Compound; Space group; System; Theory; Remark; Result
cubic FeLaSr2O6; Fm-3m; -; BLYP; not the ground state; formation energy from the elements -2.65 eV/atom
tetragonal ordered InP0.2As0.8; I-4; -; DFT (PBEsol); -; "isotropic shear modulus μ (Hill approximation) 27.27 GPa; VRH Young's modulus 70.68 GPa; second-order elastic constant C11 88.11 GPa; second-order elastic constant C12 39.12 GPa; second-order elastic constant C13 45.84 GPa; second-order elastic constant C33 81.48 GPa"
tetragonal AuCs3I2; I4/mmm; -; r2SCAN+rVV10; -; volume per atom 53.3 A^3/atom
monoclinic ordered SnS1.5Te0.5; Pm; -; HSE06+D3(BJ); -; volume per atom 24.0 A^3/atom
GeBi2Se4; R-3m; -; r2SCAN meta-GGA; -; hole effective mass (harmonic mean over directions) 0.270 m_0
Sr2IrZn; Cm; -; HISS; -; density of states within about 0.4 eV of the Fermi energy 0.497 states/eV per atom
rhombohedral MoLi3O3F3; R3; (0001) plane strained biaxially by +2%; PBEsol+DMFT; -; "long-time d-shell moment in the paramagnet (maximum over sites) 0.046 μ_B; largest instantaneous d-shell moment m_inst 1.538 μ_B"
orthorhombic Ir2Mn; Cmmm; uniaxial strain ∥ [010]: +3.6%; HSE06 hybrid DFT; -; total magnetic moment per atom 1.13 μB/atom
tetragonal PdKCsH2; I4mm; -; r2SCAN meta-GGA; -; average electron effective mass 0.41 m_0
BaPdO3; P63mc; -; r2SCAN meta-GGA; -; average electron effective mass 1.47 m_0
D022 hafnium trialuminide; I4/mmm; -; optB88-vdW; -; computed Eg 0.00 eV
orthorhombic aluminium thiophosphate; P222; -; HSE06+D3(BJ); -; computed Eg 3.75 eV
tetragonal CuAlCo3W; I4/mmm; -; DFT (PBEsol); -; total magnetic moment per atom 0.12 μB/atom
InCl; Cmcm; -0.75% biaxial strain in the (001) plane; DD-RSH-CAM; -; computed minimum direct band gap 2.030 eV
orthorhombic Al2CoY; Cmcm; -; DFT (PBEsol); -; "EPC constant λ 0.425; average distance an electron travels between collisions at room temperature 3.899 nm"
rhombohedral TlHF2; R-3m; uniaxial strain ∥ [0001]: +1%; DFT-LDA; -; "mean electronic dielectric constant ε∞ 2.443; long-wavelength refractive index n∞ averaged over polarisation directions 1.563; birefringence (ne − no) -0.035"